| formula | case | functional | remark | QCC C_Q for In-115 [MHz] |
|---|---|---|---|---|
| amorphous InGaZnO4 | In atom (bonded to 6 O; 3.79 Å from the defect) at interstitial H (charge +1; as a hydroxyl; nearest metals In at 2.4 Å, In at 2.6 Å, Ga at 2.9 Å, In at 3.0 Å and Ga at 3.1 Å) | HSE06 on r2SCAN geometries | such values missed their lab check, which had only other elements; a learned potential made the glass | -66 |